Computed values

At the DFT-PBEsol level, SrMgIrGa (space group R3m) shows an electron-phonon resistivity at 300 K of 32.0 μΩ·cm. At the DFT-PBEsol level, BaAu2GaGe (space group I-4m2) shows an electron-phonon resistivity at 300 K of 24.9 μΩ·cm.